| Crystal | Space group | Method | Result |
|---|---|---|---|
| Ag₂YLaAs₄ | #99 | r2SCAN | unscreened Drude plasma frequency ħω_p 4.86 eV; smallest principal Drude plasma energy ħω_p 0.83 eV; energy of the lowest plasmon mode 14.42 eV; αs (opaque sample) 48 %; visible transmittance T_vis at a film thickness of 10 nm 35 %; spectral width of the hyperbolic regime 1.10 eV |
| Ag5Sb | P-62m | r2SCAN | unscreened Drude plasma frequency ħω_p 5.88 eV; smallest principal Drude plasma energy ħω_p 5.49 eV; −Re(ε)/Im(ε) at a wavelength of 633 nm 0.25; αs (opaque sample) 34 %; visible transmittance T_vis at a film thickness of 10 nm 18 %; spectral width of the hyperbolic regime 0.00 eV |